First-principles data

tetragonal AlCo3 (#123) | DFT (PBEsol) | net spin moment 0.97 Bohr magnetons per atom
monoclinic VHfSeTe3 (#6), using the HfNbSeTe3 cell parameters | DFT (PBEsol) | net spin moment 0.23 Bohr magnetons per atom
trigonal VRe3S6Se2 (#156) | DFT-LDA | net spin moment 0.10 Bohr magnetons per atom
HgCr2O4 (I41/amd), -1% biaxial strain in the (100) plane | HISS | net spin moment 0.00 Bohr magnetons per atom
cubic IrCo3Mo12 (#202) | DFT (PBEsol) | net spin moment 0.24 Bohr magnetons per atom
FeOI (P2/c) | LDA+U | net spin moment 0.00 Bohr magnetons per atom
hexagonal LaGdO3 (#194) | hybrid DFT (HSE06) | net spin moment 1.40 Bohr magnetons per atom
Ti3Ni2In3 (P-62m) | DFT (r2SCAN) | net spin moment 0.22 Bohr magnetons per atom
ZrVPt2Se8 (P2/m) | r²SCAN+rVV10 | net spin moment 0.09 Bohr magnetons per atom
RbCo3O6 (C2/m), -1% biaxial strain in the (010) plane | BEEF-vdW | net spin moment 0.20 Bohr magnetons per atom
MnCoCdSi (P4mm) | DFT (PBEsol) | net spin moment 0.62 Bohr magnetons per atom
MnB4 (Immm), +0.5% biaxial strain in the (001) plane | OFR2 | net spin moment 0.12 Bohr magnetons per atom